{"compound": "SrAuGe3", "space_group": "#107", "method": "rSCAN", "remark": "doubtful: it includes the strain energy of another functional's geometry", "formation energy per atom [eV per atom]": -0.4}
{"compound": "Y2Ir2Cu", "space_group": "#71", "method": "AM05", "remark": "doubtful: it includes the strain energy of another functional's geometry", "formation energy per atom [eV per atom]": -0.6}
{"compound": "ordered Hg0.4Zn0.6S0.8Se0.2", "space_group": "#160", "method": "optB86b-vdW", "remark": "doubtful: it includes the strain energy of another functional's geometry", "formation energy per atom [eV per atom]": -0.5}
{"compound": "orthorhombic CsSnBr3", "space_group": "Pnma", "method": "HSE06", "formation energy per atom [eV per atom]": -1.3}
{"compound": "CsRbK2ZnAs2", "space_group": "#160", "method": "r²SCAN+D4", "remark": "doubtful: it includes the strain energy of another functional's geometry", "formation energy per atom [eV per atom]": -0.5}
{"compound": "Pd4Mg3Al", "space_group": "I4/mmm", "method": "r²SCAN+SOC", "formation energy per atom [eV per atom]": -0.8}
{"compound": "SrMgAu2Zn2", "space_group": "#164", "method": "r²SCAN+SOC", "formation energy per atom [eV per atom]": -0.6}
{"compound": "Hf2WPt", "space_group": "#225", "method": "rMS-RPBEl", "formation energy per atom [eV per atom]": -0.5}
{"compound": "Al2Te5", "space_group": "#36", "method": "BEEF-vdW", "formation energy per atom [eV per atom]": -0.3}
{"compound": "ordered Sn0.2Ge0.8Se0.4Te0.6", "space_group": "#8", "method": "AM05", "remark": "doubtful: it includes the strain energy of another functional's geometry", "formation energy per atom [eV per atom]": -0.2}
{"compound": "CuAl4GaO8", "space_group": "R3m", "method": "r²SCAN+D3(BJ)", "formation energy per atom [eV per atom]": -2.7}
{"compound": "V3CrMo", "space_group": "#63", "method": "PET-OMat-S (machine-learned potential)", "formation energy per atom [eV per atom]": -0.1}
{"compound": "MgAuZn", "space_group": "Imma", "method": "SCAN+rVV10", "remark": "doubtful: it includes the strain energy of another functional's geometry", "formation energy per atom [eV per atom]": -0.5}
{"compound": "K2SF6", "space_group": "Fm-3m", "method": "WC", "formation energy per atom [eV per atom]": -2.1}
{"compound": "V3Ta2WC6", "space_group": "P4mm", "method": "r²SCAN+SOC", "formation energy per atom [eV per atom]": -0.5}
{"compound": "C4O6", "space_group": "#14", "method": "r²SCAN+D3(BJ)", "formation energy per atom [eV per atom]": -0.8}